Simulation summary

| Formula | Space group | Case | Theory | Remark | Result |
|---|---|---|---|---|---|
| (311) twin boundary in rutile TiO2 | - | - | r²SCAN | not checked against measurements; may depend on the cell's size | grain boundary formation energy 0.450 J/m2; grain boundary expansion (excess volume per unit area) 0.18 Å |
| TiRh3 | Pm-3m | - | PBEsol + Boltzmann transport with electron-phonon scattering | the same calculation in r2SCAN missed its lab check on Hall coefficients for a constant mean free path | low-field Hall coefficient R_0 at T = 295 K 2.53 ×10⁻¹⁰ m³/C; μ_Hall (T = 295 K, e-ph scattering only) 23 cm²/(V s) |
| amorphous multicomponent oxide with In, Ga and Zn cations in a mole ratio of 1:2:1 | - | O atom (bonded to 1 In and 2 Ga; 3.13 Å from the defect) at an O vacancy holding one H (charge +1; as H on metal; the missing O was bonded to 3 In and 1 Ga; nearest metals In at 1.9 Å, In at 2.5 Å, In at 2.6 Å, Ga at 2.7 Å and Zn at 3.0 Å) | LAK on r2SCAN geometries | such values missed their lab check; a learned potential made the glass; includes a lasting rearrangement of the glass | oxygen-17 quadrupolar coupling C_Q 4.98 MHz |
| InGaZnO4 (amorphous, low density, 5.53 g/cm³) | - | O atom (neighbours Ga at 1.85 Å (which has 4 O), Ga at 1.87 Å (4 O), Zn at 2.02 Å (4 O)), defect-free, melt-quenched sample 2, broadened by 1 eV, energy scale aligned to the experimental peak of ZnO | r2SCAN with a full core hole | such values missed their lab check; a learned potential made the glass | X-ray absorption onset E_onset at the O K edge (0.25 Mb criterion) 532.37 eV; centre of gravity of the oxygen K-edge X-ray absorption spectrum over 528–548 eV 538.51 eV; 1st peak energy in O K-XANES (of 2 peaks) 535.7 eV; photon energy of O K-edge absorption peak 2 of 2 543.6 eV |
| the reaction CH3CH* → CH2CH* + H* on Si-terminated TiSi(210) (axes b < c < a) | - | - | rev-vdW-DF2 | - | carbon-hydrogen distance in the activated complex (bond being broken) 1.76 Å; absolute value of the transition-state imaginary frequency, frozen slab 813 cm^-1; net Bader charge on the adsorbate in the activated complex -1.44 e; change in forward activation energy on including zero-point energy -0.15 eV |
| wurtzite AlN with Mg on 25% of the cation sites and Ta on 12.5% of the cation sites | - | (0001) film at +2% biaxial strain, one quasi-random Al30Mg12Ta6N48 cell | r²SCAN | not checked against measurements | c-axis longitudinal acoustic velocity with piezoelectric stiffening 7.52 km/s |
| hexagonal La2O3 | - | Sn_La, charge -1, atom: O with 1 Sn at 2.19 Å and 3 La at 2.39 Å, 2.2 Å from the defect | r²SCAN | - | O Bader charge q (ground state) -1.37 e; Bader charge difference Δq of O (defective minus pristine crystal) -0.01 e |
| La,F-codoped polar orthorhombic Hf0.5Zr0.5O2 (Pca2₁) with La on 3.12% of cation sites and F on 1.56% of anion sites | - | relaxed lattice parameters and positions (zero stress), one Zr16Hf15LaO63F SQS, no configurational averaging | GGA-PBEsol | not checked against measurements | mean electronic dielectric constant 5.29 |
| B substituting for Si at the coincidence interface of C54 TiSi2(001) with Si-terminated 3C-SiC(111) | - | one solute atom per 0.59 nm², matched at 3:7 surface cells, rotated by 10.7°, SiC strained by 1.6% and 1%, with a the shortest axis and c the longest | r²SCAN | not checked against measurements; an idealized interface, with no sites tried inside the SiC; includes a transfer of charge that parted faces wouldn't have | surface segregation energy from a substitutional site in bulk TiSi2 to the SiC fracture surface (negative if favorable) -1.66 eV |
| gaseous dicobalt hexacarbonyl tert-butylacetylene (CCTBA) | - | C atom (bonded to H, C and 2 Co), free molecule | PBEsol ΔSCF on r2SCAN+rVV10 geometries | - | C 1s binding energy (referenced to the vacuum level, calibrated to one measured line) 290.38 eV; ΔBE(C 1s) vs. gas-phase CH4 (reference C bonded to 4 H) -0.46 eV |
| acetone adsorbed on hydroxylated α-Al2O3(0001), with 15.3 bridging OH per nm² | - | non-dissociative adsorption, θ = 0.73 nm⁻² | r2SCAN+rVV10 | not checked against measurements | ΔE_ads (negative means binding) -0.64 eV |
| amorphous In-Zn oxide (In:Zn = 2:1) | - | O atom (bonded to 3 In and 1 Zn; 2.50 Å from the defect) at interstitial H (charge -1; as H on metal; nearest metals In at 1.8 Å, In at 1.9 Å, Zn at 2.9 Å, In at 3.0 Å and Zn at 3.4 Å) | r²SCAN | not checked against measurements; a learned potential made the glass; usually not the lowest form at this charge; without the cell's charged background, about 0.2 eV higher per unit of positive charge; with the core hole its sign may differ | ΔE_B(O 1s, initial state) with respect to the pristine-film O average -0.22 eV; initial-state contribution to the O 1s binding energy shift, referenced to the same atom with no defect present -0.13 eV |
| gas-phase formation of MoClI3 and Al(CH3)2I from MoI4 and Al(CH3)2Cl via ligand exchange | - | - | ωB97X-D3(BJ) | - | entropy of reaction at 298 K and 1 bar 17.1 J/(mol K); ΔZPE of reaction 0.2 kJ mol⁻¹ |
| aqueous Si(NH2)3-NHSi(CH3)3 + HF reaction (Si–N cleavage, SiCN cluster model) | - | extra explicit waters: 3, etchant: 1 M, mechanism: associative | ωB97M-V/SMD//B3LYP-D4 | this method missed its lab check | Gibbs free energy of the fourth transition state (Si-N bond cleavage) relative to the separated reactants at 25 °C -15.5 kJ mol⁻¹; Gibbs free energy of the product complex relative to the separated reactants at 25 °C -75.2 kJ mol⁻¹ |
| water-solvated Ga(OH)2(H2O)-OSn(OH)3 | - | before reaction begins at the bond denoted by the dash | ωB97M-V/SMD//B3LYP-D4 | - | Ga(central)–O(leaving) Wiberg index 0.67; IAO charge on the central Ga atom 1.39 e; IAO partial charge of the leaving oxygen atom -1.02 e; orbital energy of the HOMO -10.922 eV; lowest unoccupied MO energy (orbital may be spatially diffuse) -0.224 eV |
| clean AlN(10-10) surface with an adsorbed W_2 cluster | - | putative global minimum, unreacted with the surface | HSE06+D3(BJ)//r2SCAN+rVV10 | the same calculation in r2SCAN+rVV10 missed its lab check | cluster binding energy per atom vs. separated adatoms on the surface (positive = bound) 1.39 eV; energy to remove one atom from the cluster as an isolated adatom 2.78 eV; E_b/n relative to isolated gas-phase atoms (positive = bound) 4.78 eV |